DFT results

| crystal | space group | case | functional | remark | result | observed |
|---|---|---|---|---|---|---|
| (100)-oriented Pb2 Pd1 surface | #140 | slab thickness = 6.9 Å | HSE06 hybrid DFT | - | calculated band gap Eg 0.00 eV | bulk Pb2 Pd1 (C16, I4/mcm): band gap = 0 eV (a metal, no gap) |
| In2 Se6 Zn3 | #146 | substitutional Pb on the In site (site 2 of 2), 1 of 6 replaced | r2SCAN meta-GGA | doubtful: the moment doesn't fit the electron count, so bands are partly filled on this k-mesh | total magnetic moment per cell 0.875 Bohr magnetons; max. atomic spin moment ms 0.124 Bohr magnetons | - |